DFT results

RuFeIr6 [P4/mmm, no. 123]
functional: PBEsol
electronic density of states near the Fermi level (within about 0.4 eV): 1.007 states/eV per atom
maximum site-projected spin moment: 2.218 μ_B

Ca6GeO8 [Fm-3m, no. 225], neutral O vacancy defect (6-fold site), 30-atom supercell
functional: r2SCAN
average outward movement of the atoms coordinating the defect site: 0.032 angstrom
maximum atomic displacement in the host lattice: 0.039 angstrom

CsRbAuP [Ama2, no. 40]
functional: PBEsol
volume per atom: 31.9 Å^3/atom

Ta2PdC [R-3m]
functional: r2SCAN
electronic density of states near the Fermi level (within about 0.4 eV): 0.528 states/eV per atom

hexagonal LaH3O3(0001) surface, 7.6-Å-thick slab
functional: BLYP
E_vac − E_CBM: 0.94 eV

Ti6N [P-31m, no. 162], O dopant on a N site, 1 out of 4
functional: r2SCAN
unit-cell parameter a: 5.112 angstrom
length of lattice vector c: 4.744 angstrom
average of the 6 shortest interatomic distances from the doping site: 2.092 angstrom
change in average atomic volume: -0.266 %

La2AgCu(100) surface [Pmn21, no. 31], 7.0-Å-thick slab
functional: HSE06
remark: doubtful: it includes the strain energy of another functional's geometry
surface energy per unit area: 0.90 J/m2

Ir2RhAl8(001) surface [Immm, no. 71], 5.7-Å-thick slab
functional: HSE12s
calculated energy band gap: 0.00 eV

cadmium oxide(101) surface [I4/mcm, no. 140], 8.0-Å-thick slab
functional: PBEsol
calculated energy band gap: 0.61 eV
measured: bulk CdO (phase not stated): band gap 0.84 eV (100 K, indirect, thermoreflectance)

Ga5AlAs5Sb [Cm, no. 8]
functional: r2SCAN
unit-cell parameter a: 7.033 angstrom
b lattice parameter: 12.20 angstrom
length of lattice vector c: 7.036 angstrom

WMo4Ge10 [Fmmm, no. 69]
functional: PBEsol
remark: without LO-TO splitting
highest phonon wavenumber at q = 0 (without LO–TO splitting): 274 cm-1

Sc5Ru4In(101) surface [P4/mmm, no. 123], 9.4-Å-thick slab
functional: optB88-vdW
remark: doubtful: it includes the strain energy of another functional's geometry
surface energy per unit area: 2.11 J/m2